Zr3GeN (space group Cmcm), substitutional O on the N site, 1 in every 6 substituted by HSE06 -> density of states N(E) averaged over approximately E_F ± 0.4 eV 0.335 states/eV per atom
MgMn2Pd5 (space group I4/mmm) by r²SCAN+rVV10 -> density of states N(E) averaged over approximately E_F ± 0.4 eV 0.313 states/eV per atom, maximum local spin moment 4.196 μB